First-principles data

Ca3CoNb2O9 (space group P-3m1) by PBEsol+SOC => density of electronic states g(E) within roughly 0.4 eV on either side of the Fermi level 0.235 states/eV per atom, maximum site-projected spin moment 2.574 Bohr magnetons, largest single-atom μ_orb (magnitude) 0.169 Bohr magnetons
monoclinic ZrMo2SnSe8 (zirconium molybdenum tin selenide) (space group P2/m, #10), at 4 GPa by LDA => density of electronic states g(E) within roughly 0.4 eV on either side of the Fermi level 0.433 states/eV per atom
L10 MnNi (space group P4/mmm) by PBEsol (remark: doubtful: it relaxed to a cell whose proportions differ from the given one's by over 8%) => density of electronic states g(E) within roughly 0.4 eV on either side of the Fermi level 1.062 states/eV per atom, maximum site-projected spin moment 2.689 Bohr magnetons
Au2Cu2SnBi (space group Cmcm) by PBEsol+D3(BJ) => density of electronic states g(E) within roughly 0.4 eV on either side of the Fermi level 0.349 states/eV per atom
tetragonal Ta-Pt-Ni compound Ta2Pt9Ni (space group P4/mmm, #123) by vdW-DF-cx => density of electronic states g(E) within roughly 0.4 eV on either side of the Fermi level 0.770 states/eV per atom, spin polarization near E_F -13.11 %, maximum site-projected spin moment 0.308 Bohr magnetons
triclinic Ta-V-Pd compound TaV3Pd4 (space group P-1, #2) by r2SCAN => density of electronic states g(E) within roughly 0.4 eV on either side of the Fermi level 0.840 states/eV per atom, energy relative to the ordered I4mm structure -7.995 meV per atom
monoclinic Al2W2O7 (aluminum tungsten oxide) (space group C2/m, #12) by optB88-vdW => density of electronic states g(E) within roughly 0.4 eV on either side of the Fermi level 0.266 states/eV per atom
orthorhombic Pt-Ni-Ag-Al compound Pt2Ni3AgAl6 (space group Amm2, #38) by MS-B86bl => density of electronic states g(E) within roughly 0.4 eV on either side of the Fermi level 0.326 states/eV per atom
tetragonal Nb4O5 (niobium oxide) (space group P4_2/nmc, #137), -2.4% biaxial strain in the (110) plane by r2SCAN => density of electronic states g(E) within roughly 0.4 eV on either side of the Fermi level 0.259 states/eV per atom, strain energy per atom 20.70 meV per atom, mean biaxial stress (tension positive) -11.68 GPa
orthorhombic Os4O5 (osmium oxide) (space group Cmcm, #63) by HSE12s => density of electronic states g(E) within roughly 0.4 eV on either side of the Fermi level 0.422 states/eV per atom
triclinic AgAu5In4Sb4 (silver gold indium antimonide) (space group P-1, #2), at 3 GPa by r2SCAN => density of electronic states g(E) within roughly 0.4 eV on either side of the Fermi level 0.356 states/eV per atom
monoclinic Ce2ClNO (space group P2/m, #10) by PBEsol => density of electronic states g(E) within roughly 0.4 eV on either side of the Fermi level 2.408 states/eV per atom, spin polarization near E_F 72.80 %, maximum site-projected spin moment 0.769 Bohr magnetons, energy measured from that of the P3m1 ordering with an unlike-pair fraction of 100% 0.001 meV per atom